Computed values

AuAg6Zn2, slab cut parallel to the (110) plane, ~11 Å thick, indexed on the ordered crystal's axes; HSE06; work function 4.03 eV